Simulation summary

derived from HSE06, and from the study of doping limits (r2SCAN+rVV10, against HSE06's band edges) run on Al4SbP3 [Amm2] finished: width of the Fermi-level window between the doping limits = 2.66 eV